Compound	System	Theory	Remark	250 °C desorption rate constant of the gaseous product, as log10(k/s⁻¹)
amorphous SiO2 with 4.1 OH per nm²	reaction O-H* + AlH3(NMe3) → O-AlH2(NMe3)* + H2 (AlH3(NMe3) = trihydrido(trimethylamine)aluminium), 1.45 nm² cell, gas at 10 Pa	transition-state theory on rev-vdW-DF2//r²SCAN+rVV10	not checked against measurements; one patch of a glass that a learned potential made; the slab has a lower form	12.7